DFT results

compound, space group, case, functional, formation energy per atom [eV atom⁻¹]
Nb2S3, "P-31m, no. 162", -, r2SCAN meta-GGA, -1.28
TaWReC2N, Pmm2, no spin, r2SCAN meta-GGA, -0.44
Cu3PaSe4, "P-43m, no. 215", -, r2SCAN meta-GGA, -0.51
Ta3WCo12, "Im-3m, no. 229", -, r2SCAN meta-GGA, -0.03
Cs4AsCl3, "P2_1, no. 4", -, r²SCAN+rVV10, -1.86
Bi4TeI, "P-3m1, no. 164", -, r²SCAN+rVV10, -0.18
Fe6Ni7Al14, "R-3, no. 148", -, r2SCAN meta-GGA, -0.46
CsPd4As2, "R-3m, no. 166", -, r2SCAN meta-GGA, -0.41
La4Ga3IrO12, "P2_1/c, no. 14", -, r2SCAN meta-GGA, -2.78
C40 HfSn2, -, -, r2SCAN meta-GGA, -0.26
LiSi4Te, "P-3m1, no. 164", -, r²SCAN+rVV10, -0.15
KSc2AsS2, "P6_3/mmc, no. 194", -, r²SCAN+rVV10, -1.90
NaBaHfTaO6, "F-43m, no. 216", -, HSE06 hybrid DFT, -3.09
MnHf(BO3)2, R-3, -, r²SCAN+U, -2.94
Ba8Bi2O11, "Cm, no. 8", -, r2SCAN meta-GGA, -2.43
La2Th, "P-3m1, no. 164", -, r²SCAN+rVV10, 0.02
KYPt2, "P4/mmm, no. 123", -, r2SCAN meta-GGA, -0.72
TcPd6Au, "C2/m, no. 12", -, GGA-PBEsol, -0.01
RbLi2Bi3Te3S3, "C2/m, no. 12", -, r²SCAN+rVV10, -0.74
Ni4CuGa3, "Cmmm, no. 65", -, r2SCAN meta-GGA, -0.33
CaTb3Y12N16, P4/mmm, -, r2SCAN meta-GGA, -1.82
(SF6)(F2), "R-3, no. 148", -, r²SCAN+rVV10, -1.53
alpha-NaFeO2-type SrHfN2, -, -, r2SCAN meta-GGA, -1.60
Rb2Sr2GeNb2O10, "I4/mmm, no. 139", -, r2SCAN meta-GGA, -2.74
Re27N8, "P-6m2, no. 187", spin-unpolarized, r2SCAN meta-GGA, -0.07
PoO(TeO3), "P2_12_12_1, no. 19", -, r²SCAN+rVV10, -1.13
BaSc24S25, I4/m, -, r2SCAN meta-GGA, -2.08
K2Sr2Mg5Ti2Sb6TeO30, "R3, no. 146", -, r²SCAN+rVV10, -2.33
TaFeB, "P-62m, no. 189", -, r2SCAN meta-GGA, -0.56
Ru2HfSi, "Fm-3m, no. 225", -, r2SCAN meta-GGA, -0.84
AgScInO3(OH), "P2_1/m, no. 11", -, r2SCAN meta-GGA, -1.99
ZrSnGe, Cmcm, -, r2SCAN meta-GGA, -0.48